We ran r2SCAN on CaMgAgY in F-43m, No. 216 (+2.4% uniaxial deformation along [110]) and found that its density of states within about 0.2 eV of the Fermi level is 0.743 states/eV per atom, its mean Fermi velocity is 4.506 10⁵ m/s, its energy relative to the unstrained cell is 2.655 meV/atom and its uniaxial stress, positive in tension is 1.362 GPa.

We ran PBEsol on Ni5Sn in Cmmm, No. 65 and found that its density of states within about 0.2 eV of the Fermi level is 1.393 states/eV per atom, its spin polarisation near the Fermi level is -10.28 %, its shear modulus (Hill average) is 73.90 GPa, its Young's modulus (Hill average) is 197.6 GPa, its largest spin moment on one atom is 0.063 μB and its Poisson's ratio (Hill average) is 0.337.

We ran optB88-vdW on Mn2CoSn in F-43m and found that its density of states within about 0.2 eV of the Fermi level is 1.404 states/eV per atom and its mean Fermi velocity is 2.045 10⁵ m/s.

When Ti2Pt2NiCuAl2 in P-4m2 (at 2.5 GPa) is calculated with PBEsol, the density of states within about 0.2 eV of the Fermi level is 0.637 states/eV per atom.

When Sr2PdCu in R3m (-3% biaxial strain in the (11-20) plane, other dimensions held) is calculated with r2SCAN, the density of states within about 0.2 eV of the Fermi level is 0.634 states/eV per atom, the mean Fermi velocity is 4.896 10⁵ m/s, the energy relative to the unstrained cell is 11.53 meV/atom and the mean in-plane stress, positive in tension is -2.010 GPa.

We ran LDA (VWN) on C40 VSi2 in P6222 (+1.5% shear strain between [11-20] and [1-100]) and found that its density of states within about 0.2 eV of the Fermi level is 0.583 states/eV per atom.

We ran LDA on CrRh2 in P6_3/mmc, No. 194 (+2% equibiaxial strain in (11-20)) and found that its density of states within about 0.2 eV of the Fermi level is 0.812 states/eV per atom, its energy relative to the unstrained cell is 18.53 meV/atom and its mean in-plane stress, positive in tension is 11.47 GPa.

When MoAu2Ag in P4/mmm, No. 123 is calculated with LDA, the density of states within about 0.2 eV of the Fermi level is 0.611 states/eV per atom and the mean Fermi velocity is 4.945 10⁵ m/s.

When AgCu2Al3 in P-3m1, No. 164 is calculated with r2SCAN, the density of states within about 0.2 eV of the Fermi level is 0.321 states/eV per atom, the Drude plasma energy (mean over directions) is 6.749 eV, the Drude plasma energy (in the basal plane) is 6.701 eV, the Drude plasma energy (along c) is 6.844 eV, the resistivity times mean free path, ρλ (mean over directions) is 10.21 10⁻¹⁶ Ω m² and the resistivity times mean free path, ρλ (in the basal plane) is 10.35 10⁻¹⁶ Ω m².

When CuNiCo4 in F-43m, No. 216 is calculated with PBEsol+SOC, the density of states within about 0.2 eV of the Fermi level is 1.453 states/eV per atom, the largest spin moment on one atom is 1.714 μB and the largest orbital moment on one atom, in size is 0.080 μB.

When Ru2CuAl in P4/mmm, No. 123 is calculated with PBEsol, the density of states within about 0.2 eV of the Fermi level is 0.817 states/eV per atom, the mean Fermi velocity is 3.868 10⁵ m/s, the shear modulus (Hill average) is 109.3 GPa, the Young's modulus (Hill average) is 283.6 GPa, the elastic constant C11 is 430.5 GPa and the elastic constant C12 is 74.18 GPa.

We ran HSE06 on CaIr2O6 in P-31m and found that its density of states within about 0.2 eV of the Fermi level is 0.301 states/eV per atom, its spin polarisation near the Fermi level is -100 % and its largest spin moment on one atom is 0.929 μB.